r2SCAN+D3(BJ)-ATM predicts that a substitutional Zn impurity at the Al site (Zn_Al) (site 2 of 2) in V12Al3Ge (space group Pmmm) (1 in 6) has a density of states N(E) averaged over approximately EF ± 0.4 eV of 1.280 states/eV per atom.
DFT (r2SCAN) predicts that Nb2MoGe2 (space group P4/mbm) has a density of states N(E) averaged over approximately EF ± 0.4 eV of 0.605 states/eV per atom, a Voigt–Reuss–Hill shear modulus of 104.1 GPa, a Young's modulus (Voigt–Reuss–Hill average) of 265.6 GPa, an elastic tensor component C11 of 329.1 GPa, an elastic tensor component C12 of 148.7 GPa and an elastic tensor component C13 of 139.0 GPa.
DFT (r2SCAN) predicts that a substitutional Re impurity at the Co site (ReCo) in TaCo2 (space group Fd-3m) (1 in 16) (remark: doubtful: it includes the strain energy of another functional's geometry) has a ΔE_sub of -0.01 eV.
hybrid DFT (HSE06) gives the (10-11) surface of Cr2Mn (space group P-3m1) (9.9 Å film) a calculated VBM–CBM gap of 0.00 eV.